First-principles data

HfVO4 (space group P2/c) was studied in HSE06 (remark: the magnetic order is undecided), where its net magnetization equals 0.0 μB/atom. Within LAK, SrBe2P2 (space group I4/mmm, no. 139) is found to have a net magnetization of 0.0 μB/atom. Mg2Ga (space group P-62c, no. 190) was studied in r²SCAN, where its net magnetization equals 0.0 μB/atom. Within r²SCAN+rVV10, Cs2Na4Co2O5 (space group P42/mnm) is found to have a net magnetization of 0.0 μB/atom. Pt3Se4 (space group R-3m) was studied in rev-vdW-DF2, where its net magnetization equals 0.0 μB/atom. Within r²SCAN, Cs2TiS3 (space group Cmcm, no. 63) is found to have a net magnetization of 0.0 μB/atom. Within r²SCAN, Mo2AsS2 (space group P2_1/m, no. 11) is found to have a net magnetization of 0.0 μB/atom. diopside (CaMgSi2O6) (space group C2/c) was studied in r²SCAN, where its net magnetization equals 0.0 μB/atom.